Calculated properties

Within PET-OMAD-S (machine-learned potential), cubic Ba-Zn compound BaZn in Pm-3m, cubic (remark: without LO-TO splitting) is found to have a highest Γ-point phonon frequency of 103 1/cm. fcc Ca in Fm-3m, cubic (+2% biaxial strain parallel to (111)) was studied in AM05 (remark: doubtful), where its unscreened plasma energy averaged over polarisation directions equals 3.963 eV and its ab-plane unscreened plasma frequency equals 4.077 eV.